First-principles data

Within LDA + Landauer transport, the Co-on-Ni substitutional defect at a CsCl-type NiAl Σ5 (210)[001] symmetric tilt CSL boundary (number of solute atoms per unit GB area = 1.36 nm⁻²) (remark: the same calculation in r2SCAN missed its lab check on pure metals' clean boundaries; the solute hardly binds there; the solute's site lies off the boundary plane; what a magnetic solute adds depends strongly on the functional; the functionals differ on the solute's moment; may not be converged; its magnetic state is unsure) is found to have an excess specific resistance relative to the clean boundary of 0.065 fΩ m², a RA product of 0.838 fΩ m², an average probability of electron reflection of 46.2 % and an area-normalised Landauer conductance, G/A of 0.5511 ×10¹⁵ S/m².
Cu-doped Σ5 (310)[001] symmetric tilt grain boundary in fcc Ir (substituted for Ir, areal solute concentration 4.28 atoms/nm²) was studied in r²SCAN + Landauer transport (remark: this method missed its lab check on pure metals' clean boundaries; may not be converged), where its excess specific resistance relative to the clean boundary equals -0.052 fΩ m², its RA product equals 0.737 fΩ m², its average probability of electron reflection equals 60.1 % and its area-normalised Landauer conductance, G/A equals 0.8151 ×10¹⁵ S/m².